Computed values

Crystal; Case; Functional; Remark; Mean O 1s ΔBE (initial state, same atoms, defective minus defect-free) [eV]
amorphous InGaZnO4 with a low mass density of 4.75 g cm⁻³; "10 O atoms (those within 4 Å of the defect) at an O vacancy (charge +2; the missing O was bonded to 3 In; nearest metals In at 2.4 Å, In at 2.6 Å, In at 2.9 Å, Zn at 3.1 Å and In at 4.0 Å)"; DFT-r2SCAN; "not checked against measurements; a learned potential made the glass; without the cell's charged background, about 0.2 eV higher per unit of positive charge"; 0.33